Simulation summary

DFT (r2SCAN) run on VCrH3 (Cmme, no. 67) finished: cell volume per atom = 7.5 A^3/atom
r2SCAN's bands fitted to HSE06's (with spin-orbit coupling) run on ZrSe2S (P21/m, no. 11), temperature: 300, bands: hse06, carriers: electrons, doping: 19 finished: electronic band gap used (HSE06 hybrid functional, spin-orbit effects included) = 1.09 eV
DFT (r2SCAN) run on NaPd3Tl5 (P6/mmm, no. 191) finished: magnetic moment per atom = 0.00 Bohr magnetons per atom
hybrid DFT (HSE06) run on CsCuIn2S4 (P-4m2, no. 115) finished: theoretical band gap E_g = 1.50 eV